Computed values

compound & space group & theory & strong-absorption onset (α = 10 μm⁻¹) [eV] & reflectance (589 nm) [%] & index of refraction n for 589 nm light & Im(ñ) at 589 nm & index of refraction n for 193 nm light & Im(ñ) at 193 nm \\
\hline
CdSbAsO5 & P-1 & HSE06 & 4.732 & 11.19 & 2.006 & 0.000 & 2.189 & 0.797 \\